{"formula": "a-InGaZnO4 at a low density of 4.75 g/cm³", "case": "In atom (neighbours O at 2.09, 2.10, 2.15, 2.19 and 2.23 Å; nearest metal Ga at 2.99 Å; 4.68 Å from the defect) at an O vacancy holding one H (charge 0; as H on metal; the missing O was bonded to 1 In, 1 Ga and 1 Zn; nearest metals Zn at 1.7 Å, Ga at 1.9 Å, In at 2.8 Å, Ga at 3.2 Å and Zn at 3.7 Å)", "xc": "r2SCAN", "remark": "a learned potential made the glass; it may ionize in a larger cell; this form is never the stable one in HSE06", "net s spin on the atom (in its PAW sphere) [electrons]": 0.008, "net p spin on the atom (in its PAW sphere) [electrons]": 0.000, "net d spin on the atom (in its PAW sphere) [electrons]": 0.000}